Computed values

DFT-r2SCAN predicts that Rb2TeO2F4 [I4/m] (-2.25% uniaxial strain along [100]) (remark: doubtful: two programs disagree under PBEsol) has a volume per atom of 18.8 Å³ per atom.